Calculated properties

formula; system; theory; remark; result
low-density a-InGaZnO₄ model with ρ = 5.53 g·cm⁻³; "H atom (neighbours Zn at 1.68 Å (which has 2 O), Ga at 1.73 Å (3 O); nearest O at 2.58 and 2.59 Å) at an O vacancy holding two H (charge +1; as two H on metals; the missing O was bonded to 1 Ga and 2 Zn; nearest metals Zn at 1.8 Å, Ga at 2.2 Å, Zn at 2.5 Å, Zn at 3.3 Å and Ga at 3.7 Å)"; r2SCAN; "a learned potential made the glass; the structure isn't a minimum in HSE06; this form is never the stable one in HSE06"; "¹H isotropic hyperfine parameter a 256 MHz; principal hyperfine parameter Aii of ¹H (smallest in magnitude) 253 MHz; intermediate-magnitude principal value of the ¹H hyperfine tensor 255 MHz; A_max(¹H) (hyperfine principal value of largest magnitude) 260 MHz"
amorphous Ga2O3; "H that isn't a hydroxyl's at an O vacancy holding one H (charge 0; with one electron trapped on metals)"; LAK on r2SCAN geometries; "not checked against measurements; a learned potential made the glass; such forms are almost never the stable ones; some sites may ionize in a larger cell"; isotropic ¹H hyperfine coupling (mean over the 3 sites where it's bonded to 3 Ga) 82 MHz